{"formula": "WVS2Te2", "sg": "P-6m2, no. 187", "case": "Br at the Te position (Br_Te), 1 in every 8 substituted", "xc": "r²SCAN+rVV10", "density of states within about 0.4 eV of the Fermi level [states/eV per atom]": 0.337, "spin polarisation near the Fermi level [%]": -20.12, "net spin moment of the cell [μB]": 0.924, "largest spin moment on one atom [μB]": 1.255}